## reaction chain-C6* → 2 CCC* on Si-terminated PtSi(011) (axes b < a < c), chain-C6: a chain of bare carbon atoms
RPBE//rev-vdW-DF2 results
activation energy from the adsorbed reactant: 2.60 eV

## a-InGaZnO (In:Ga:Zn = 5:1:6), O atom (bonded to 2 In and 2 Zn; 3.40 Å from the defect) at interstitial H (charge +1; as a hydroxyl; nearest metals Zn at 2.5 Å, In at 2.5 Å, Ga at 2.6 Å, Zn at 2.7 Å and Zn at 3.0 Å)
r2SCAN results
remark: such values missed their lab check; a learned potential made the glass; includes a lasting rearrangement of the glass
¹⁷O C_Q: -1.51 MHz
EFG asymmetry parameter η: 0.47

## gas-phase electron-impact dissociative ionization e + HfHF2 → HfF2⁺ + H + 2e
CCSD(T)//ωB97X-D3(BJ) results
remark: not checked against measurements
0 K thermochemical limit for the reaction: 10.66 eV

## Σ3 (77-8)//(-1-14) asymmetric tilt boundary about [1-10] in body-centered cubic tantalum
r2SCAN results
min. Ta-Ta interatomic distance, d_min: 2.59 angstrom

## Ti in place of one Ni atom 0.5 Å below the Ni/Si-terminated NiSi(111) surface, axes b < a < c, Ti relaxes off the site
rev-vdW-DF2 results
remark: a host atom moved far off its site; metastable, as a structure with a displaced host atom lies lower
z(Ti) − z(top atoms of clean surface): -0.47 angstrom
off-site displacement of Ti: 1.44 angstrom
shortest Ti–Ni distance: 2.44 angstrom
shortest Ti–Si distance: 2.49 angstrom
net Bader charge of Ti: 1.18 e
maximal displacement magnitude among host atoms: 1.47 angstrom

## single gallium solute atom on a substitutional site 2.1 Å below the (0001) surface of ruthenium
rev-vdW-DF2 results
z(Ga) − z(top atoms of clean surface): -2.08 angstrom
off-site displacement of Ga: 0.02 angstrom
shortest Ga–Ru distance: 2.61 angstrom
net Bader charge of Ga: 0.48 e
maximal displacement magnitude among host atoms: 0.04 angstrom

## gas-phase reaction Ti(OMe)3(OiPr) → Ti(OMe)2(OiPr) + OMe
PBE0-D3(BJ) results
remark: not checked against measurements
bond strength as the dissociation enthalpy at T = 298 K: 372.3 kJ mol⁻¹
ΔS of reaction at T = 298 K and p = 1 bar: 190 J/(mol K)

## non-defective Si–O linkage near the a-SiO2/a-InGaZnO4 heterointerface (model 2), 0.8 Å into the amorphous SiO2 from interface 2, total charge 0, reaction: Si-O + H2 → Si-H + H-O
HISS results
remark: one path at one site in one model; an end point may not be fully relaxed; more than one step, with one saddle converged; not checked against measurements
ETS relative to neutral site + H2(g): 2.10 eV

## otherwise H-covered Ge(110), band of the symmetric P-H stretch of PH2 bonded to Ge (one mode per cell) at the reacting site after the step PH3(g) → PH2* + H* (at two bonded surface atoms (bare Ge and bare Ge)), 1.4 nm² cell
r2SCAN+rVV10 results
remark: not checked against measurements; this method's intensities are noisy on Si and Ge, and weak ones by twofold or more; the product may have lower forms
integrated IR absorption intensity per cell, polarised along the surface normal: 0.6 km/mol

## gas-phase dissociative electron attachment e⁻ + Mo(iPrCp)2H → Mo(iPrCp)2⁻ + H
B2GP-PLYP-D3(BJ)//ωB97X-D3(BJ) results
remark: not checked against measurements
0 K thermochemical limit for the reaction: 1.90 eV

## H2 adsorbed on tetragonal MoSi2(110) with mixed Mo/Si termination
RPBE//rev-vdW-DF2 results
remark: the same calculation in rev-vdW-DF2 missed its lab check on binding energies
harmonic free energy of adsorption at 10 Pa and 200 °C: 0.60 eV
harmonic free energy of adsorption at 10 Pa and 300 °C: 0.79 eV
harmonic free energy of adsorption at 10 Pa and 400 °C: 0.98 eV

## Al(CH3)F2 on W(110)
r2SCAN+rVV10//rev-vdW-DF2 results
remark: the same calculation in rev-vdW-DF2 missed its lab check; some starts fell apart, so it may be short-lived
energy of adsorption (negative = exothermic): -2.25 eV
ΔEf [Al(s), CH4(g), HF(g), H2(g) reference]: -4.27 eV

## Si(001)-2×1 with H background coverage around the reaction site and one As surface atom at the nearest like site not bonded to that site, reaction Si2H6(g) → SiH3* + SiH3* (dissociative adsorption) at the two atoms of one dimer (bare Si and bare Si), no As–H bond, A = 2.36 nm²
transition-state theory on r2SCAN+rVV10 results
remark: this method missed its lab check on barriers
log10 of the gas-surface reaction rate in s⁻¹ per free site at a reactant gas pressure of 1 Torr and 400 °C: 1.5
log10 of the gas-surface reaction rate in s⁻¹ per free site at a reactant gas pressure of 1 Torr and 600 °C: 1.7
log10 of the gas-surface reaction rate in s⁻¹ per free site at a reactant gas pressure of 1 Torr and 800 °C: 1.9
log10 of the gas-surface reaction rate in s⁻¹ per free site at a reactant gas pressure of 1 Torr and 1000 °C: 2.0
log10 k (s⁻¹) for barrier crossing from the adsorbed state, 400 °C: 9.2
log10 k (s⁻¹) for barrier crossing from the adsorbed state, 600 °C: 10.0

## As2Se3 [C2/m], Si-for-Se substitution, 4i Wyckoff site, 3 As neighbours, mean distance 2.64 Å
r2SCAN+rVV10 results
silicon Bader net charge at a total defect charge of 0: 0.81 e
silicon Bader net charge at a total defect charge of -2: 0.46 e

## a free-standing (101) film of 2 cation layers cut from tetragonal (P42/nmc) Hf0.5Zr0.5O2, indexed on a 3.6 × 3.6 × 5.2 Å cell, Hf and Zr in alternate planes, bare
one-shot HSE06 on r2SCAN+rVV10 orbitals and geometries results
remark: not checked against measurements; the k-mesh can miss a band edge
IE (higher-E_vac face): 7.91 eV
ionization energy (IE) on the side with the lower vacuum energy: 7.87 eV
electron affinity of the surface with the higher vacuum level: 2.20 eV
electron affinity (EA) on the lower-vacuum-level side: 2.16 eV
theoretical band gap (counting any surface states): 5.7 eV

## AlN (wurtzite), In content 16.7% of cation sites, (0001) film, εxx = εyy = -3%, single SQS cell (Al40In8N48)
LDA results
remark: not checked against measurements
c-axis longitudinal speed of sound under open-circuit conditions: 10.04 km s⁻¹

## rock-salt TiN [Fm-3m], As-for-N substitution neighboring a N monovacancy, in the lowest-lying minimum on its diffusion path
r2SCAN results
remark: a rival form or path lies close; not checked against measurements
relaxation volume ΔV_rel: 14.6 Å^3

## clean (111) surface of copper, band of the rock of CH3 bonded to C (mixed with the C-C stretch of CH3 bonded to C; one mode per cell) at the reacting site after the step EtSH → SEt* + H* (EtSH dissociates at a bond to H), 0.9 nm² supercell
rev-vdW-DF2 results
remark: not checked against measurements; the product may have lower forms
integrated IR absorption intensity per cell, polarised along the surface normal: 3.6 km/mol

## an adlayer of atomic Cl on Al-terminated RuAl(100), 1.07 nm² cell
optB88-vdW//rev-vdW-DF2 results
remark: not checked against measurements; a forced packing, past saturation
integral formation energy per adsorbate at 14.9 nm⁻², referred to gaseous Cl2: -1.21 eV

## am-SiO2 with a surface concentration of 4.1 Si-CH3 moieties per nm², C atom (in C3H6O; bonded to 3 H and C; one of 2 alike) of reacted acetone (turned into C4H9O (with CH3 from the slab, on Si)), adsorbate coverage of 0.69 per nm²
r2SCAN ΔSCF on r2SCAN+rVV10 geometries results
remark: not checked against measurements; one small patch, and a learned potential made the glass; other products may be lower
core-level C 1s binding-energy shift (relative to C bonded to 3 H and C in gaseous acetone): -1.24 eV
initial-state part of the C 1s shift (relative to C bonded to 3 H and C in gaseous acetone): -0.42 eV
final-state (screening) part of the C 1s shift (relative to C bonded to 3 H and C in gaseous acetone): -0.82 eV

## zinc-blende BAs, Zn at an interstitial site, charge +2, defect conc. 1E20 cm-3, w/o free-carrier scattering
r2SCAN + T-matrix and Boltzmann transport results
remark: this method missed its lab check on dopants that give free carriers
⟨τph-def⁻¹⟩ at 1.5 THz: 0.38 ns⁻¹
⟨τph-def⁻¹⟩ at 2 THz: 1.6 ns⁻¹
⟨τph-def⁻¹⟩ at 3 THz: 27 ns⁻¹
⟨τph-def⁻¹⟩ at 4 THz: 130 ns⁻¹
⟨τph-def⁻¹⟩ at 6 THz: 85 ns⁻¹
⟨τph-def⁻¹⟩ at 8 THz: 58 ns⁻¹

## a shorted capacitor of tetragonal (P4mm) PbTiO3 (001) between Ag(001) electrodes, 17 cation planes thick, ending in TiO2, fcc Ag strained to fit the film, abrupt single-domain model, planes counted from the interface that the polarization points away from
r2SCAN+rVV10 results
remark: not checked against measurements; the electrode is strained by up to 5.0%
local density of states at the Fermi energy in cation plane 7: 0.00015 per eV per cation
local density of states at the Fermi energy in cation plane 8: 0.00012 per eV per cation
local density of states at the Fermi energy in cation plane 9: 0.0065 per eV per cation
local density of states at the Fermi energy in cation plane 10: 0.0010 per eV per cation
local density of states at the Fermi energy in cation plane 11: 0.13 per eV per cation
local density of states at the Fermi energy in cation plane 12: 0.0037 per eV per cation

## gaseous HfF4(NMe3), name: tetrafluoro(trimethylamine)hafnium
binary-encounter-Bethe (BEB) theory on Hartree-Fock orbitals with an ωB97M-V threshold results
remark: not checked against measurements; Hartree-Fock's electronic state may differ from DFT's
σ_ion (total, electron impact, 12 eV): 0.105 Å²
σ_ion (total, electron impact, 15 eV): 0.399 Å²
σ_ion (total, electron impact, 20 eV): 2.67 Å²
σ_ion (total, electron impact, 30 eV): 7.93 Å²
σ_ion (total, electron impact, 50 eV): 13.3 Å²
σ_ion (total, electron impact, 70 eV): 15.4 Å²

## AlMo3 [Pm-3n], V_MoV_Al
PBEsol + transition-state theory with r2SCAN vibrations results
remark: the same calculation in r2SCAN missed its lab check on diffusion in compounds; a lower path may exist
base-10 logarithm of the defect diffusivity in cm²/s at 300 °C: -16.4

## fluorinated (-111) surface of monoclinic HfO2 with 18.3 F atoms per nm², reaction Hf* + 4 F* + 2 Hdmae(g) → Hf vacancy + HfF2(dmae)2(g) + 2 HF(g) (dmae = 2-dimethylaminoethoxide) at a top Hf atom (originally bonded to already come out onto the surface, 6.3 Å from its site, and has 6 F), rebuilt surface, 1.31 nm² simulation cell
HSE06-D3(BJ)//r2SCAN+rVV10 results
remark: r2SCAN+rVV10 missed its lab check on which materials etch; the last uptake includes an O atom's return to its site; the surface has many rebuilt forms, and lower ones may exist; the surface is metastable, as it has a lower form
overall ΔE per removed atom: 2.36 eV

## amorphous InGaZnO4 generated with a cooling rate of 270 K/ps, O atom (bonded to 1 In, 1 Ga and 2 Zn; 3.96 Å from the defect) at interstitial H (charge +1; as a hydroxyl; nearest metals Ga at 2.3 Å, Ga at 2.7 Å, Zn at 2.7 Å, In at 2.8 Å and Zn at 3.0 Å)
r2SCAN results
remark: not checked against measurements; a learned potential made the glass; without the cell's charged background, about 0.2 eV higher per unit of positive charge; with the core hole its sign may differ
O 1s BE shift (initial state only) vs. mean O BE of the defect-free film: 0.88 eV
initial-state contribution to the O 1s binding energy shift, referenced to the same atom with no defect present: 0.02 eV

## V_O defect in amorphous Ga-Zn oxide, Ga/Zn = 1/1, N = 162 atoms, sample 2
HISS results
remark: a learned potential made the glass; not checked against measurements; corrected for the glass's own relaxation
percolation threshold energy for long-range hopping above the most stable site, charge state +2: 2.12 eV

## Al2Cu [I4/mcm], (001) surface plane, outer planes as cut: Cu2/Al4/Cu2/Al4 at depths of 0.0/1.2/2.4/3.7 Å, axes: 6.0 × 6.0 × 4.9 Å
RPBE//rev-vdW-DF2 results
remark: not checked against measurements
surface energy γ (at mid-range chemical potentials): 1.5 J/m^2

## F-covered Al(100) at a coverage of 18.9 F atoms/nm², starting from the clean surface, reaction 1/2 F2(g) → F(surface), surface unit cell of 1.27 nm²
r2SCAN+rVV10 results
remark: this method missed its lab check; a rebuilt layer, which a real surface needn't reach
average reaction energy from zero to this coverage: -4.91 eV
interval-averaged reaction energy (coverage from 12.6/nm² to the current coverage): -4.96 eV

## the gas-phase dissociative electron attachment e⁻ + In(O2CH)3 → In(O2CH)2 + O2CH⁻
r2SCAN-D4//ωB97X-D3(BJ) results
remark: not checked against measurements
0 K thermochemical limit for the reaction: 0.64 eV

## Si0.5Ge0.5(100)-(2×1) surface, each dimer atom capped by one F, etch step (*Ge)2SiF2 + H(g) → (*Ge)SiHF2 + *Ge• (H• breaking the Si-Ge back bond, from the Si side; once the site has reacted with 1 F2), Si site, starting bonds (Å): F 1.58, F 1.59, Ge 2.37, Ge 2.37, cell 1.22 nm²
rev-vdW-DF2//r2SCAN+rVV10 results
remark: not checked against measurements; its electronic state is in doubt; one random arrangement of the alloy
energy of the product relative to the separated reactants: -1.67 eV
lowest reaction energy found among the sites, separated reactants to product: -1.75 eV

## interstitial H in amorphous In-Ga-Zn-O with an In:Ga:Zn atomic ratio of 2:1:3, N = 162 atoms, sample 5
HISS results
remark: a learned potential made the glass; not checked against measurements
energy below the CB edge at which the formation energies of the most stable +1 site and the most stable -1 site cross (hydride only for charge -1): -0.61 eV
thermodynamic (+1/-1) level measured downwards from the conduction band minimum, with the site optimized separately for each charge state: -0.61 eV